Simulation summary

1. SrMgAg(1 0 0) slab (P4/nmm), 11.3 Å thick layer: rev-vdW-DF2 (remark: doubtful: it includes the strain energy of another functional's geometry) surface energy γ 0.69 J m-2
2. CdHg₇S₄Se₄ (Pm), neutral S(Se) center (site 1 of 4), cell size N_atoms = 32: HISS calculated maximum gap around the Fermi energy 0.603 eV, calculated highest occupied to lowest unoccupied eigenvalue gap 0.603 eV
3. CoAuIn (Imma): PBEsol density of states within about 0.4 eV of the Fermi energy 0.913 states/eV per atom, near-EF spin polarization -47.64 %, highest spin moment of any atom 0.812 μ_B
4. BaSrZrTaO₆ (F4̄3m): MACE-MPA-0 (machine-learned potential) incompressibility 152 GPa
5. HgGa₂Po₄ (I4̄2m): PET-MAD-S 1.6 (machine-learned potential) volume per atom 34.3 Å3/atom
6. Cu₂C₃S₃ (P1̄), Ru(Cu) center (site 2 of 3), Ru doping level: 12.5%: HSEsol density of states within about 0.4 eV of the Fermi energy 0.180 states/eV per atom
7. LuPdPb (P6̄2m): r2SCAN volume per atom 21.8 Å3/atom
8. FeNbF₆ (Fm3̄m): PBEsol+DMFT largest long-lived d-shell local moment in the paramagnetic state 3.907 μ_B, maximum instantaneous local moment of a d shell 3.920 μ_B
9. omega-phase Ti, Al(Ti) center (14-fold site), 1 out of 36: PBEsol substitution energy E_sub -0.93 eV
10. Cr₃Ru (P4/mmm): PBEsol lattice parameter a 2.841 Å, c lattice constant 5.855 Å
11. CaNi₃Sb₂ (C2/m): TASK density of states within about 0.4 eV of the Fermi energy 0.665 states/eV per atom
12. L12 Fe₃Pt (Pm3̄m), Zn(Pt) center, 1 out of 8: HSE06 density of states within about 0.4 eV of the Fermi energy 0.292 states/eV per atom, near-EF spin polarization -28.39 %, total spin magnetic moment of the cell 77.33 μ_B, highest spin moment of any atom 3.289 μ_B
13. Ti₂Cr₂GaS₈ (Imm2), neutral V(Ti) center, 26-atom supercell, elemental reference states: r2SCAN defect formation energy 5.94 eV
14. MgYSn₂(1 0 0) slab (I4/mmm), 6.8 Å thick layer: PBEsol work function Φ 3.58 eV
15. NbMo₆ (R3̄), neutral Mo(Nb) center, cell size N_atoms = 35: r2SCAN density of states within about 0.4 eV of the Fermi energy 0.538 states/eV per atom
16. Cd₆HgTe₇ (P1), neutral V(Cd) center (site 1 of 6), 28-atom supercell, elemental reference states: r2SCAN defect formation energy 2.80 eV
17. Fe₂Co₂Al₇(0 1 0) slab (C2/m), 3.7 Å thick layer: PBEsol+SOC surface energy γ 2.34 J m-2
18. Ag₂SiSe₃(0 1 0) slab (P2₁/c), 3.4 Å thick layer: r2SCAN+rVV10 IP 5.65 eV
19. Zn2Cd4S5Se (P1): PET-OMAD-S (machine-learned potential) E_f -0.67 eV per atom
20. TiVCrMn (F4̄3m), neutral Va(Ti) center, 32-atom supercell, elemental reference states: r2SCAN defect formation energy 3.77 eV
21. BaSi₂(0 1 0) slab (C2/m), 10.4 Å thick layer: LDA (remark: doubtful: it includes the strain energy of another functional's geometry) surface energy γ 0.83 J m-2
22. Ca3Ir2Ge4 (C2/m), (010) surface, 6.4 Å film: r2SCAN density of states within about 0.2 eV of the Fermi energy 0.352 states/eV per atom
23. In₃Al₃As₄Sb₂ (Cm), neutral Sb(In) center (next to 3 As and 1 Sb), 36-atom supercell, elemental reference states: rev-vdW-DF2 defect formation energy 1.44 eV
24. Co₃Ga₄ (R3̄m): PBEsol volume per atom 12.7 Å3/atom
25. eta-AuSn₄(0 0 1) slab (Ccce), 9.8 Å thick layer: PBEsol surface energy γ 0.59 J m-2
26. NbVMoSi₂ (Cmmm): PBEsol calculated band gap 0.00 eV
27. Ti2Pd2Sn (R-3m), (0001) surface, 4.7 Å film: r2SCAN+SOC density of states within about 0.2 eV of the Fermi energy 0.587 states/eV per atom, highest spin moment of any atom 0.594 μ_B, maximum absolute site-resolved orbital moment m_orb 0.016 μ_B
28. Ag₂CuSbTe₄ (I4̄2m): HSE06 density of states within about 0.2 eV of the Fermi energy 0.155 states/eV per atom
29. MgSc₂O(112̄0) slab (R3m), 9.6 Å thick layer: HSE06 density of states within about 0.2 eV of the Fermi energy 0.630 states/eV per atom
30. CdHgZn₃S₅ (Pm): r2SCAN volume per atom 21.9 Å3/atom
31. vacancy-ordered double perovskite K2TiCl6 (Fm-3m), (111) surface, 11.2 Å film: r2SCAN+rVV10 calculated band gap 2.45 eV
32. Ga₆PAs₅ (R3), neutral V(Ga) center (site 3 of 4), 24-atom supercell, elemental reference states: PBEsol+D3 (remark: doubtful: it includes the strain energy of another functional's geometry) defect formation energy 3.44 eV